Calculated properties

compound	symmetry	theory	γ (with SOC) [mJ/(mol K²)]
NiAs-type RhBi	P63/mmc	PBEsol with the coupling to phonons, with spin-orbit coupling	6.07